Crystal & Space group & Case & Functional & Remark & Result \\
\hline
In2Se5 & I4/m & - & GGA-PBEsol & - & elastic constant C13 11.35 GPa; elastic constant C33 78.34 GPa; elastic constant C44 10.66 GPa; Poisson's ratio (Voigt–Reuss–Hill average) 0.216; polycrystalline longitudinal sound velocity 2.862 km/s; isotropic aggregate VS 1.723 km/s \\
As4Ga2In5P3 & R3m & - & GGA-PBEsol & - & volume per atom 25 Å^3/atom \\
RaPdO3 & P63mc & - & LDA & - & mh* (harmonic average over directions) 1.798 m₀ \\
K3Bi3Te2SSe3 & Cm & - & r²SCAN & - & maximum phonon frequency at Γ (simulation cell) 196.7 cm⁻¹; E_mix (ref. KBiSSe and KBiTeSe, both R3m) 15.58 meV/atom \\
CdLiPTe4 & I-4 & - & GGA-PBEsol & without LO-TO splitting & top zone-centre optical mode 353 cm⁻¹ \\
L12 AgPd3 & - & -2.25% biaxial strain in (001), no Poisson relaxation & EAM (force field) & without LO-TO splitting & top zone-centre optical mode 229 cm⁻¹ \\
Ag2PbS2Se2Sn & C2 & - & PBEsol0 & - & computed Eg (direct) 2.266 eV \\
CuMoTi2 & P4/mmm & keeping the Ti2MoAl lattice & rev-vdW-DF2 & - & electronic density of states near the Fermi level (within about 0.2 eV) 0.989 states/eV per atom; avg. Fermi velocity vF 3.110 10⁵ m/s \\
CaS3Sn & R-3c & - & GGA-PBEsol & - & formation energy -1.0 eV/atom \\
MgMoZn2 & P4/mmm & - & HSE12s & - & computed bandgap 0.0 eV \\
ordered Mg0.5Zn0.5O & I4_1/amd & uniaxially strained by -2.4% along [001], zero transverse strain & PET-MAD-S 1.6 (machine-learned potential) & - & ΔE vs. the undeformed cell 4.740 meV/atom; uniaxial stress (+ tensile, − compressive) -7.004 GPa \\
BaCaBiSbO6 & R3 & - & GGA-PBEsol & - & volume per atom 15 Å^3/atom \\
Ag4I3Br & I-42m & - & r2SCAN+D3(BJ) & - & volume per atom 33 Å^3/atom \\
Cu4NiRu & P4/mmm & - & HSE & - & electronic density of states near the Fermi level (within about 0.2 eV) 0.432 states/eV per atom; Voigt–Reuss–Hill shear modulus 57.86 GPa; VRH-averaged elastic modulus E 156.1 GPa; elastic constant C11 260.6 GPa; elastic constant C12 138.9 GPa; elastic constant C13 138.2 GPa \\
TiSnS4 & P3m1 & - & r2SCAN+D3(BJ) & - & softest optical mode frequency at q = 0 (negative if unstable) 26.73 cm⁻¹ \\
C2GeHf4Zn & P-6m2 & keeping the Hf4AuGeC2 lattice & HSE & doubtful: the average over energy may be far from the value at the Fermi level itself, and can even change the other way & electronic density of states near the Fermi level (within about 0.2 eV) 0.303 states/eV per atom \\
In2PbRb2Sn & P4mm & - & BLYP & - & computed bandgap 0.0 eV \\
YAuZnAl2 & I4mm & - & LDA & - & volume per atom 18 Å^3/atom \\
KNaP2Zn2 & P-3m1 & - & SOGGA & - & elastic-constant Debye temperature TD 363.1 K \\
SnZn3 & R-3m & - & PET-OMat-S (machine-learned potential) & - & bulk modulus B 52 GPa \\
NbTa2 & Fd-3m & - & GGA-PBEsol & - & volume per atom 18 Å^3/atom \\
AlGa2Ir3 & P4/mmm & - & r²SCAN & - & 300 K lattice-scattering resistivity in the basal plane 11.35 uOhm cm; ρc (phonon-limited, 300 K) 11.48 uOhm cm; electron-phonon mass enhancement parameter λ 0.181; electron mean free path at 300 K 25.36 nm \\
LaLuP2 & R-3m & - & GGA-PBEsol & - & formation energy -1.6 eV/atom \\
CuRh2 & P-3m1 & on the lattice of IrRh2 & HISS & - & computed bandgap 0.0 eV \\